Simulation summary

[r2SCAN] tetragonal copper beryllium tin telluride Cu2BeSnTe4 (I-42m): enthalpy of formation = -0.23 eV/atom
[HSE06 with spin-orbit coupling where it matters, averaged at 300 K, over all directions] BaBiSe3 (P212121): ⟨m_h*⟩ (HSE06) = 0.87 mₑ
[r²SCAN+rVV10] stannite Ag2ZnSnS4: cell volume per atom = 22.6 Å³/atom
[the study of a molecule's splitting in DFT (r²SCAN, on a path from the gas that only a learned potential relaxed)] cubic europium hydride EuH (Fm-3m), (111)-oriented surface (remark: on (111)): energy barrier for dissociating gaseous H2 on the surface (r²SCAN) = 0 eV